Calculated properties

1. InSbCl<sub>6</sub> [R3, rhombohedral]: r2SCAN+rVV10 magnetization M 0.00 μB/atom
2. Cd2ZnGe3O9 [P-3]: r²SCAN formation energy from the elements -1.67 eV atom⁻¹